Calculated properties

[r2SCAN+D3(BJ)] ZnSbI (Cmcm): electron effective mass = 0.19 electron masses
[PBEsol] LuYLiF7 (Amm2) (remark: doubtful): hole mass (harmonic mean over directions) = 3.192 m_e
[HSE06] GaAl3In2As4P2 (Cm): lowest optical phonon at the zone centre (negative if imaginary) = 44.67 cm⁻¹
[SOGGA] SnGe5 (Cm): density of states within about 0.4 eV of the Fermi level = 0.086 states/eV per atom
[PET-OMat-S (machine-learned potential)] Ti6N (P-31m), +1.5% biaxial strain in the (0001) plane, other dimensions held: energy relative to the unstrained cell = 6.167 meV/atom, mean in-plane stress, positive in tension = 4.098 GPa
[HSE06] K2Li4BiSb (Pmm2), -1.5% uniaxial strain along [001]: calculated smallest direct gap = 1.118 eV, energy relative to the unstrained cell = 0.248 meV/atom, uniaxial stress, positive in tension = -0.191 GPa
[r2SCAN+SOC] Ge3SnS2Se2 (Cmmm): volume = 22.2 Å³ per atom
[AM05] Zn7CaO8 (P3m1), +2.25% biaxial strain in the (10-10) plane: calculated smallest direct gap = 1.015 eV